First-principles data

We ran r2SCAN meta-GGA on the trigonal HgZn3S3Te (11-20) surface (P3m1) (8.0 Å film) and found that its valence band maximum below the vacuum level is 5.69 eV.

We ran v2-sregTM on a sheet of AgBSe2 (P-1) (1 layer) and found that its valence band maximum below the vacuum level is 5.73 eV.